With PBEsol, we obtain for In2Ga2AsSc3N8 in Pm a theoretical energy band gap of 0.00 eV.
With r²SCAN, we obtain for an antimony-on-germanium substitution (Sb$_\text{Ge}$) in CaSiGe in R3m (25% Sb substitution) an a-axis length of 3.933 Å, a lattice parameter c of 16.04 Å, a ⟨d⟩ from the doped site to its 3 NNs of 2.655 Å and a relative change in volume per atom of 3.118 %.
Calculations on a bismuth-on-selenium substitution (Bi$_\text{Se}$) (site 1 of 2) in ε-InSe (25% Bi substitution) with PBE+D3(BJ) yield a theoretical electronic gap between occupied and empty levels of 0.000 eV.
In the lab, AgCl (Fm-3m) shows an ionisation energy of 7.55 eV (UPS). Calculations on the (001) surface plane of rock-salt AgCl (d$_{slab}$ = 21.8 Å) with LDA yield a VBM depth below vacuum of 5.74 eV.